[mBJ] orthorhombic YNbO4 (yttrium niobium oxide) in Cmmm: CBM effective mass = 1.03 mₑ
[GLLB-SC] BiSbTe3 in C2: CBM effective mass = 0.52 mₑ